Computed values

| Crystal | Space group | System | Method | ¹³C Fermi contact term a [MHz] | Dipolar part of the ¹³C hyperfine interaction, (A∥ − A_iso)/2 [MHz] | Integrated spin magnetization in the atom's Voronoi volume [electrons] | s-projected spin magnetization within the atom's PAW sphere [electrons] | N_p↑ − N_p↓ in the atom's PAW sphere [electrons] |
|---|---|---|---|---|---|---|---|---|
| 4H-SiC | P63mc | C on Si's site next to Ga on Si's site, 4H polytype, charge 0, spin 1/2, on the hexagonal site of Si and the quasi-cubic site of Si, about Cs symmetry, nucleus: C with 4 C at 1.59 to 1.68 Å, part of the defect, 1.59 Å from the atom with the most spin | HSE | -17.6 | 0.92 | -0.004 | -0.003 | -0.007 |
| cubic diamond (C) | - | substitutional osmium atom (Os(C)), charge -1, spin 1/2, about C3v symmetry, nucleus: C with 3 C at 1.50 Å and 1 Os at 1.82 Å, 1.82 Å from the atom with the most spin | HSE | 70.1 | 21.9 | 0.180 | 0.012 | 0.104 |